Calculated properties

r2SCAN on r2SCAN+rVV10 geometries gives a free-standing (111) film of 6 cation layers cut from monoclinic (P21/c) ZrO2 (bare, doped with 2 Al for Zr and 1 O vacancy per 49 Å² cell, dopants in the second cation layer) (remark: the same calculation in r2SCAN+rVV10 missed its lab check) a dopant site energy relative to the mid-film position (negative = more stable) of -0.486 eV per Al.

PBEsol on r2SCAN+rVV10 geometries gives a free-standing (1̄11) slab of monoclinic (P21/c) HfO₂ with 6 cation layers (with 2 H2O taken up on each face, doped with 2 Al for Hf and 1 O vacancy per 44 Å² cell, dopants in the second cation layer) (remark: the same calculation in r2SCAN+rVV10 missed its lab check) a dopant site energy relative to the mid-film position (negative = more stable) of -0.363 eV per Al.

LDA on r2SCAN+rVV10 geometries gives the 6-cation-layer free-standing (101̄0) slab of hexagonal wurtzite GaN (P63mc) (2×1 cell, bare, doped with 1 Al for Ga per 33 Å² cell, dopants in the second cation layer) (remark: the same calculation in r2SCAN+rVV10 missed its lab check) a dopant site energy relative to the mid-film position (negative = more stable) of 0.000 eV per Al.

PBEsol on r2SCAN+rVV10 geometries gives a freestanding Ga₂O₃ membrane with (100) faces and 6 cation layers, taken from the β polymorph (C2/m) (indexed on a 12.2 × 3.0 × 5.8 Å cell, 2×1 cell, bare, doped with 1 Al for Ga per 35 Å² cell, dopants in the second cation layer) (remark: the same calculation in r2SCAN+rVV10 missed its lab check) a dopant site energy relative to the mid-film position (negative = more stable) of 0.126 eV per Al.